According to DFT-r2SCAN, the (100) surface of Hg5Se3Te2 [Imm2] (8.9 Å film) (remark: doubtful: the cells may differ in a second way, such as a distortion that only some of them made, so their differences needn't come from the stated change) has a surface energy of 0.14 J/m2.